First-principles data

## FHg in I4/mmm, tetragonal
HSE06 results
calculated Eg^dir: 3.67 eV

## F9Na3Pb2Tl2 in C2/m, monoclinic
HSE06 results
calculated Eg^dir: 4.27 eV

## Sr2MgBr6 in P-31m
HSE06+D3 results
calculated Eg^dir: 5.23 eV
mass density: 3.88 g/cc

## AgCsKSb in Ama2, orthorhombic
HSE06 results
calculated Eg^dir: 1.89 eV

## I3OP in C2, monoclinic
HSE06 results
calculated Eg^dir: 2.05 eV

## Nb2Br5Cl3 in Cc
HSE06 results
calculated Eg^dir: 1.45 eV

## MnNi2O6 in P-31m, trigonal
HSE06 results
calculated Eg^dir: 2.79 eV

## OTeZr in Cmcm, orthorhombic
r2SCAN+rVV10 results
calculated Eg^dir: 1.19 eV

## F4FeRb in P4/mbm, tetragonal
r2SCAN+U results
calculated Eg^dir: 3.61 eV

## TaO(AsO4) in C2
HSE06 results
calculated Eg^dir: 5.59 eV

## Eu2F3H in P-62m, hexagonal
r2SCAN results
calculated Eg^dir: 0.39 eV

## Li2Mg3Si2 in R3m
HSE06 results
calculated Eg^dir: 1.16 eV